Crystal; Symmetry; Theory; Result
Li4Ba3Si2N6; C2/m; DFT-r2SCAN; "Bader partial charge averaged over Li sites 0.87 e; Bader partial charge averaged over Ba sites 1.35 e; Bader partial charge averaged over Si sites 3.05 e; Bader partial charge averaged over N sites -2.27 e"
CaGe3Br8; R-3m; r2SCAN+rVV10; "Bader partial charge averaged over Ca sites 1.54 e; Bader partial charge averaged over Ge sites 1.00 e; Bader partial charge averaged over Br sites -0.57 e"
Ra3Fe2CmO9; P-3m1; r2SCAN+U; "Fe spin moment magnitude (with SOC) 3.81 μ_B; magnitude of the Cm spin magnetic moment with spin-orbit coupling 4.66 μ_B"
Ba4Nb14O23; Cmmm; DFT-r2SCAN; bulk modulus K 181 GPa